| formula | space group | functional | ΔE_f [eV per atom] |
|---|---|---|---|
| tetragonal AlF2HO | I4_1/amd, #141 | r2SCAN+rVV10 | -2.96 |
| rhombohedral AlMo2O6V | R32, #155 | r2SCAN+U | -2.42 |